K2NiF4-type MnSr2O4, +2% uniaxial strain along [110], other dimensions held / r²SCAN / net magnetization: 0.00 μ_B/atom
InScO3 (R3c), -1.5% biaxial strain in the (10-10) plane / TPSS (remark: doubtful) / hole eff. mass (directional harmonic avg.): 2.127 m₀